Calculations on the (100) surface plane of orthorhombic hafnium oxide (HfO2) (Pca21) (7.8 Å thick film) with DFT-r2SCAN yield an EA of 2.84 eV. As measured, HfO2 (phase not stated) has an electron affinity of 2.5 eV. With DFT-PBE, we obtain for the (001) surface plane of rutile tin dioxide (9.7 Å thick film) an EA of 6.00 eV. When SnO2 (P42/mnm) is measured, the electron affinity is 4.5 eV. With optB88-vdW, we obtain for a neutral tellurium-site vacancy (V(Te)) (next to 3 Sb) in a sheet of SbInSeTe2 (35-atom supercell) (remark: doubtful) an EA of 4.44 eV. Calculations on the (100) surface plane of orthorhombic zinc silicon nitride (Pna21) (10.5 Å thick film) with HSE06@PBE yield an EA of 3.08 eV. With revPBE+D3(BJ), we obtain for the (11-20) surface plane of rhombohedral MgCdZn3S5 (R3m) (3.9 Å thick film) an EA of 2.89 eV. With DFT-PBEsol, we obtain for the (11-20) surface of AlBNSb (R3m) (6.8 Å film) an EA of 4.05 eV. Calculations on the (11-20) surface plane of trigonal Al2NP (P3m1) (7.0 Å thick film) with DFT-PBEsol yield an EA of 3.88 eV. With HSE06@PBE, we obtain for a film, in (10-10) orientation, of gallium nitride (GaN) (thickness of about 14 Å, with substitution of the outermost Ga by B) an EA of 3.52 eV. With HSE06@PBE, we obtain for an isolated sheet of rhombohedral BiSbSe2Te (R3m) (2-layer stack) an EA of 4.57 eV. Calculations on the (11-20) surface plane of trigonal InSc2N3 (P3m1) (3.4 Å thick film) with DFT (LDA) yield an EA of 2.91 eV. Calculations on the (001) surface plane of silver perrhenate scheelite (5.8 Å thick film) with DFT-PBE yield an EA of 5.00 eV. With DFT-r2SCAN, we obtain for the (0001) surface of Sr3CrN3 (P63/m) (10.5 Å film) (remark: doubtful) an EA of 2.16 eV. Calculations on the (10-10) surface plane of 2H-aluminum phosphide (13.3 Å thick film) with PBE+D3(BJ) yield an EA of 3.81 eV. Calculations on an isolated sheet of BiSb3SeTe5 with HSE06@PBE yield an EA of 4.11 eV. With HSE06@PBE, we obtain for the (11-20) surface plane of rhombohedral Li2NbBiO6 (R-3) (7.8 Å thick film) an EA of 5.80 eV. Calculations on the (100) surface plane of orthorhombic Mg5SSe3Te (Imm2) (8.6 Å thick film) with AM05 yield an EA of 3.14 eV.